Calculated properties

| crystal | system | method | remark | areal number density of film O to electrode Pt contacts [per nm²] | minimum O(film)–Pt(electrode) interatomic distance d_min [Å] | mean contact distance d(O_film–Pt_electrode) [Å] | areal number density of film Hf to electrode Pt contacts [per nm²] | minimum Hf(film)–Pt(electrode) interatomic distance d_min [Å] | mean contact distance d(Hf_film–Pt_electrode) [Å] |
|---|---|---|---|---|---|---|---|---|---|
| a shorted capacitor of tetragonal (P42/nmc) Hf0.5Zr0.5O2 (100) between Pt(110) electrodes | 8 cation planes thick, ordered alloy, clamped to the polar phase's lattice, pseudocubic indices, fourfold axis in the plane along the polar phase's long axis, fcc Pt strained to fit the film, abrupt single-domain model, at the narrower of its two interfaces | r2SCAN+rVV10 | not checked against measurements; the electrode is strained by up to 5.7%; an electrode reconstructed; the film reconstructed here | 7.6 | 2.02 | 2.06 | 7.6 | 2.74 | 3.23 |